Within DFT-PBEsol, a neutral O vacancy (site 2 of 2) in Mg2PtGaO6 (space group R3) (40-atom supercell, referenced to the pure elements) is found to have a formation enthalpy of 2.28 eV.
Within DFT (LDA), a neutral Mo vacancy (next to 6 S) in TiMo3S6Se2 (space group Pmm2) (24-atom supercell, referenced to the pure elements) (remark: doubtful: it includes the strain energy of another functional's geometry) is found to have a formation enthalpy of 4.68 eV.
A neutral Zr vacancy in ZrTiO4 (space group I41md) (36-atom supercell, referenced to the pure elements) was studied in optB86b-vdW (remark: doubtful: it includes the strain energy of another functional's geometry), where its formation enthalpy equals 16.59 eV.
A neutral Ti-on-Nb antisite in Hf2NbTi2C5 (space group R-3m) (40-atom cell, from the pure elements) was studied in DFT-PBEsol, where its formation enthalpy equals -0.44 eV.